Simulation summary

Crystal	Space group	System	Theory	Remark	Result
AlIn₂PAs₂(010) surface	Cm	8.4 Å thick layer	RPBE+D3	-	ionization potential 5.13 eV
SnHfSi₂O₈	I-4m2	-	PBEsol	-	calculated largest gap near E_F 2.870 eV; calculated occupied-unoccupied gap 2.870 eV
B1 scandium nitride	-	-	PET-OMAD-S (machine-learned potential)	-	G_VRH 162.2 GPa; E_VRH 379.6 GPa; C11 404.2 GPa; C12 85.39 GPa; C44 164.2 GPa; ν_VRH 0.170
TiTaO4	I-4m2	-	MACE-MPA-0 (machine-learned potential)	-	enthalpy of formation -3.04 eV/atom
TaSiC₂	P6₃mc	neutral missing C atom (V_{C}) (next to 1 Si and 3 Ta), relative to the pure elements, supercell of 32 atoms	r2SCAN	doubtful: it includes the strain energy of another functional's geometry	formation energy 1.10 eV
W2S3Se	P3m1	N substituting for S (site 3 of 3), 1 in 12	PBE+D3(BJ)	-	unit-cell parameter a 3.174 Å; c-axis length 12.20 Å; average nearest-neighbor distance at the 3-coordinate dopant site 2.017 Å; change in cell volume per atom -1.402 %
LiNaH₄N₂	Fdd2	-	PBEsol	without LO-TO splitting	highest Γ-point phonon frequency 3369 cm^-1
Ti₂Zr₃HfN₆	Cm	-	PBEsol	-	DOS near E_F (about ±0.4 eV) 0.384 states/eV per atom
PtSnSSe₃	P3m1	neutral Pt antisite on the Se site (Pt_{Se}) (site 3 of 3), relative to the pure elements, supercell of 24 atoms	PBE+D3(BJ)	-	formation energy 0.93 eV
AuZnGe₂	Pmn2₁	-	PBE	-	calculated bandgap 0.00 eV
MnP-type platinum monogermanide(100) surface	Pnma	8.7 Å thick layer	PBEsol	-	E_vac − E_F 4.87 eV
MoTi(010) surface	Cmmm	11.7 Å thick layer	PBEsol	-	DOS near E_F (about ±0.2 eV) 1.222 states/eV per atom